With r²SCAN, we obtain for Sc₂K₂P₂O in I4/mmm a minimum scandium–oxygen bond distance d_min of 2.15 Å, a minimum scandium–phosphorus bond distance d_min of 2.76 Å and a minimum potassium–oxygen bond distance d_min of 2.98 Å. Calculations on IrPdSbO₆ in P3̄1c with r²SCAN yield a magnetic moment per atom of 0.0 Bohr magnetons per atom. Calculations on GaZr₂N in R3̄m with r²SCAN yield a formation energy from the elements of -1.2 eV atom⁻¹. With r²SCAN+U, we obtain for Co₇O₁₂As₂ in Imma a formation energy from the elements of -1.4 eV atom⁻¹.